Calculated properties

- two-atom system of uncharged Zr and Sn in free space, lowest-energy state found, with respect to the isolated atoms: scalar-relativistic r2SCAN (remark: not checked against measurements; r2SCAN's free Zr atom has a configuration that isn't the lowest in CCSD(T)) interatomic potential at 1.1 Å 155.5 eV, interatomic potential at 1.2 Å 104.8 eV, interatomic potential at 1.3 Å 70.91 eV, interatomic potential at 1.4 Å 48.00 eV, interatomic potential at 1.5 Å 32.04 eV, interatomic potential at 1.6 Å 21.10 eV
- two-atom system of uncharged Ne and Pb in free space, lowest-energy state found, with respect to the isolated atoms: scalar-relativistic r2SCAN (remark: not checked against measurements; lacks spin-orbit coupling, which matters here) interatomic potential at 1.5 Å 12.04 eV, interatomic potential at 1.6 Å 7.870 eV, interatomic potential at 1.8 Å 3.385 eV, interatomic potential at 2 Å 1.437 eV, interatomic potential at 2.2 Å 0.580 eV, interatomic potential at 2.4 Å 0.206 eV
- two-atom system of uncharged Ca and I in free space, lowest-energy state found, with respect to the isolated atoms: scalar-relativistic MP2 (remark: not checked against measurements) interatomic potential at 0.25 Å 10850.7 eV, interatomic potential at 0.3 Å 7062.2 eV, interatomic potential at 0.35 Å 4766.0 eV, interatomic potential at 0.4 Å 3353.8 eV, interatomic potential at 0.45 Å 2446.1 eV, interatomic potential at 0.5 Å 1834.5 eV
- two-atom system of uncharged Kr and Tc in free space, lowest-energy state found, with respect to the isolated atoms: scalar-relativistic ωB97M-V (remark: not checked against measurements) interatomic potential at 2.2 Å 1.838 eV, interatomic potential at 2.4 Å 0.945 eV, interatomic potential at 2.6 Å 0.515 eV, interatomic potential at 2.8 Å 0.317 eV, interatomic potential at 3 Å 0.217 eV